| Compound | Space group | Functional | Result |
|---|---|---|---|
| Th4Ge3N2 | C2/m | r2SCAN meta-GGA | states at the Fermi level 0.12 per eV per atom |
| titanium nickel silicide (Ti2Ni9Si) | P4/mmm | r2SCAN meta-GGA | shear modulus 112 GPa; Young's modulus 287 GPa; Poisson ratio 0.28; density 8.17 g/cm³; hydrostatic bulk modulus 222 GPa; universal anisotropy index 0.52 |
| PbBi2Ta2O9 | Cmcm | r2SCAN shifted to the HSE06 gap | refractive index at 589 nm (along a) 2.35; refractive index at 589 nm (along b) 2.43; refractive index at 589 nm (along c) 2.39 |
| La-Pt-Zn compound La3Pt3Zn | Cmcm | r2SCAN meta-GGA | absorption of a small sphere in water (400 to 700 nm) 22 μm²/μm³; absorption of a small sphere in water (700 to 1350 nm) 4.9 μm²/μm³ |
| C17H10ClF4N3 | P-1 | r2SCAN+rVV10 | mean electron mass 16.00 m_e |
| C2H5FeN2O3S | C2/c | r2SCAN+rVV10 | distance to the next valence band of its spin 0.00 eV |
| Hf3Rh2PdGaAl2 | Amm2 | r2SCAN meta-GGA | bulk modulus 163 GPa |
| Hf6AgAs2 | P-62m | r2SCAN meta-GGA | energy of formation -0.51 eV/atom |
| barium titanium nitride (Ba4TiN4) | P-1 | r2SCAN meta-GGA | electron mass (at 28° from the normal to the bc plane) 0.55 m_e; electron mass (at 11° from b) 0.85 m_e; electron mass (at 7° from [1−11]) 3.5 m_e |
| vacancy-ordered double perovskite K2TiCl6 | - | HSE06 hybrid DFT | theoretical least direct gap 3.40 eV; theoretical band gap with spin-orbit coupling 3.37 eV |
| Tl4SIF | P21/m | r2SCAN+rVV10 | volume 29.6 Å³/atom |
| TeSe2O6 | P21/c | GW (G₀W₀@r2SCAN) | theoretical band gap 3.32 eV |
| Ca-Zr-Ir compound CaZrIr | P4/nmm | r2SCAN meta-GGA | interband ε2 (0.5 eV) 11; interband ε2 (0.75 eV) 14; interband ε2 (1 eV) 16; interband ε2 (1.25 eV) 23; interband ε2 (1.5 eV) 26; interband ε2 (2 eV) 11 |
| 1T-VCl2 | - | HSE06 hybrid DFT | theoretical band gap 4.33 eV |
| zirconium titanium telluride (ZrTi2Te4) | C2/m | r2SCAN+rVV10 | electrons per atom (filled shells, Zr 4d) 3.1; band centre from the Fermi level (filled shells, Zr 4d) -2.89 eV; electrons per atom (filled shells, Ti 3d) 2.9; band centre from the Fermi level (filled shells, Ti 3d) -2.03 eV; electrons per atom (filled shells, Te 5s) 1.8; band centre from the Fermi level (filled shells, Te 5s) -12.00 eV |
| Ca-Ag compound Ca3Ag8 | Im-3m | r2SCAN meta-GGA | reflectance (450 nm) 71 %; reflectance (550 nm) 75 %; reflectance (633 nm) 78 %; reflectance (650 nm) 78 % |